| Crystal | Symmetry | Case | Functional | Remark | Result |
|---|---|---|---|---|---|
| RbKTe$_{3}$ | Cmc2$_{1}$, No. 36 | - | PBEsol | without LO-TO splitting | highest zone-center phonon frequency 154 cm-1 |
| InGaNAs | Pmm2 | -2% biaxial strain in the (100) plane | PBEsol | - | volume 18 Å³/atom |
| AgScPt$_{3}$O$_{8}$ | R3m, No. 160 | - | MACE-MPA-0+D3(BJ) (machine-learned potential) | - | formation energy -1.1 eV/atom |
| CuAgCl$_{2}$ | P-4m2, No. 115 | at 4 GPa | GW (G0W0@PBE) | - | calculated smallest direct gap 1.161 eV |